Calculated properties

| crystal | symmetry | system | theory | remark | ΔE_f(q = +1) with the Fermi energy at the VBM [eV] | ΔE_f(q = 0) with the Fermi energy at the VBM [eV] | formation energy (E_F = E_g/2) [eV] |
|---|---|---|---|---|---|---|---|
| ordered Ga0.875Al0.125As | F-43m, #216 | point defect Rh_Al, ordered alloy, at the chemical-potential limit that minimizes the defect formation energy, μ_Rh = -1.3 eV and μ_Al = -1.03 eV referenced to the elements | r²SCAN with HSE06 band edges | a lower state may be missing; not checked against measurements | 2.04 | 2.62 | 2.62 |